Crystal; Space group; Case; Method; Remark; Result; experimental value
HfMoSnS₆; Cm, #8; -; TM; -; density of states within about 0.2 eV of the Fermi energy 0.377 states/eV per atom; -
Fe₃Ga; Pm-3n, #223; -; LDA; -; "density of states within about 0.2 eV of the Fermi energy 0.685 states/eV per atom; spin polarization near the Fermi level -3.82 %; largest local magnetic moment (spin contribution) 2.157 Bohr magnetons"; Fe3Ga (Fm-3m): ordered moment = 2.18 μB (for Fe, 298 K, site D)
IrCo₂RuSi₄; Pmmm, #47; at 15 GPa; HSE; -; density of states within about 0.2 eV of the Fermi energy 0.193 states/eV per atom; -
TiRu2Si; Fm-3m; -; optB88-vdW; -; density of states within about 0.2 eV of the Fermi energy 0.025 states/eV per atom; -
Rh₂CoSn; I4/mmm, #139; -; LDA; -; "density of states within about 0.2 eV of the Fermi energy 1.015 states/eV per atom; mean Fermi speed 2.633 10⁵ m/s; spin polarization near the Fermi level -42.50 %; largest local magnetic moment (spin contribution) 1.601 Bohr magnetons; magneto-crystalline anisotropy energy per atom (positive values indicate an easy axis) -0.137 meV per atom; MAE per unit volume (positive for easy-axis anisotropy) -1.578 MJ/m³"; -
L11 PtCu; R-3m; -; r²SCAN+SOC; -; density of states within about 0.2 eV of the Fermi energy 0.400 states/eV per atom; -
CaVNO₂; I4/mcm, #140; at the lattice parameters of CaTaNO₂; LDA; -; density of states within about 0.2 eV of the Fermi energy 0.240 states/eV per atom; -
Zr₃Se; Cmcm, #63; ε_[010] = +1.5%, uniaxial; r²SCAN; -; "density of states within about 0.2 eV of the Fermi energy 0.591 states/eV per atom; E_strained − E_unstrained 2.321 meV per atom; uniaxial stress (tension positive) 2.234 GPa"; -
Cr₂GaC MAX phase; P6₃/mmc, #194; -; vdW-DF-cx; -; density of states within about 0.2 eV of the Fermi energy 0.833 states/eV per atom; -
VCo₃; Pm-3m, #221; biaxially strained by +2.4% in the (001) plane; LDA; -; "density of states within about 0.2 eV of the Fermi energy 0.933 states/eV per atom; mean Fermi speed 2.677 10⁵ m/s; E_strained − E_unstrained 16.19 meV per atom; mean in-plane stress σ_∥ (positive = tensile) 10.23 GPa"; -
LaPt2Zn3; P6/mmm; -; WC; doubtful; density of states within about 0.2 eV of the Fermi energy 0.433 states/eV per atom; -
NbTaInC; P-3m1, #164; at the lattice parameters of NbVInC; r²SCAN+SOC; -; density of states within about 0.2 eV of the Fermi energy 0.385 states/eV per atom; -
Mn₂B; I4/mcm, #140; at 4 GPa; SCAN; -; density of states within about 0.2 eV of the Fermi energy 0.763 states/eV per atom; -
HgGeBi₂; I-42d, #122; -; HSE; -; density of states within about 0.2 eV of the Fermi energy 0.090 states/eV per atom; -
Ti₅V₂; I4/mmm, #139; -; MS-B86bl; -; density of states within about 0.2 eV of the Fermi energy 1.647 states/eV per atom; -
YNi₃Si₂; P6/mmm, #191; -; r²SCAN+rVV10; -; density of states within about 0.2 eV of the Fermi energy 0.664 states/eV per atom; -
In2Pb5; R-3m; -; r²SCAN; -; density of states within about 0.2 eV of the Fermi energy 0.519 states/eV per atom; -
Hf₅ZrC₂P₂; Amm2, #38; biaxially strained by +1.5% in the (100) plane; GGA-PBEsol; -; "density of states within about 0.2 eV of the Fermi energy 0.365 states/eV per atom; E_strained − E_unstrained 7.449 meV per atom; mean in-plane stress σ_∥ (positive = tensile) 4.926 GPa"; -
Ta₅Nb₄; I4/mmm, #139; [001] axis strained by +3%, remaining dimensions unchanged; r²SCAN; -; "density of states within about 0.2 eV of the Fermi energy 1.392 states/eV per atom; E_strained − E_unstrained 12.60 meV per atom; uniaxial stress (tension positive) 7.490 GPa"; -
V₂Ir; Fd-3m, #227; -; r²SCAN; -; density of states within about 0.2 eV of the Fermi energy 0.486 states/eV per atom; -
Ni7Co; R-3m; on the lattice of Fe7Co; r²SCAN; -; "density of states within about 0.2 eV of the Fermi energy 1.124 states/eV per atom; spin polarization near the Fermi level -71.39 %; largest local magnetic moment (spin contribution) 2.117 Bohr magnetons"; -
TaNbNi; P4/nmm, #129; at the lattice parameters of TaNbPd; LDA; -; density of states within about 0.2 eV of the Fermi energy 0.980 states/eV per atom; -
MgHf₄InC₂; P-6m2, #187; -; GGA-PBEsol; -; density of states within about 0.2 eV of the Fermi energy 0.517 states/eV per atom; -
TiNbBi; P4/nmm; -; HSE; -; "density of states within about 0.2 eV of the Fermi energy 0.340 states/eV per atom; modulus of rigidity (Hill average) 78.07 GPa; Young's modulus E in the Hill approximation 196.9 GPa; elastic constant C11 224.6 GPa; elastic constant C12 90.72 GPa; elastic constant C13 87.03 GPa"; -
Ca₂Au₄GaGe₃; P-4m2, #115; [001] axis strained by +1%, remaining dimensions unchanged; GGA-PBEsol; -; "density of states within about 0.2 eV of the Fermi energy 0.404 states/eV per atom; E_strained − E_unstrained 0.887 meV per atom; uniaxial stress (tension positive) 1.462 GPa"; -
TiBi; Pm-3m, #221; -; GGA-PBEsol; -; "density of states within about 0.2 eV of the Fermi energy 1.371 states/eV per atom; mean Fermi speed 3.236 10⁵ m/s"; -
Ni₇Ge; Fm-3m, #225; -; r²SCAN; -; "density of states within about 0.2 eV of the Fermi energy 0.871 states/eV per atom; spin polarization near the Fermi level -63.22 %; largest local magnetic moment (spin contribution) 0.863 Bohr magnetons"; -
Mn3Al2Sn; Cmmm; -; HSE; -; "density of states within about 0.2 eV of the Fermi energy 0.409 states/eV per atom; spin polarization near the Fermi level -56.96 %; largest local magnetic moment (spin contribution) 3.557 Bohr magnetons"; -
rocksalt InAs; Fm-3m, #225; -; HSEsol; -; "density of states within about 0.2 eV of the Fermi energy 0.471 states/eV per atom; mean Fermi speed 9.192 10⁵ m/s; modulus of rigidity (Hill average) 33.19 GPa; Young's modulus E in the Hill approximation 87.38 GPa; elastic constant C12 37.12 GPa; elastic constant C44 20.85 GPa"; InAs (F-43m): shear modulus = 28 GPa, Young's modulus = 74 GPa
AsTe₂; R-3m, #166; -; r²SCAN+D3(BJ); -; density of states within about 0.2 eV of the Fermi energy 0.754 states/eV per atom; -
Ba2FePbS6; P4/mmm; -; r²SCAN; -; "density of states within about 0.2 eV of the Fermi energy 0.521 states/eV per atom; spin polarization near the Fermi level -25.42 %; largest local magnetic moment (spin contribution) 3.189 Bohr magnetons"; -
Sc₂ZrPd; P4/mmm, #123; +1% biaxial strain in (001), no Poisson relaxation; GGA-PBEsol; -; "density of states within about 0.2 eV of the Fermi energy 1.113 states/eV per atom; mean Fermi speed 3.017 10⁵ m/s; E_strained − E_unstrained 2.580 meV per atom; mean in-plane stress σ_∥ (positive = tensile) 2.117 GPa"; -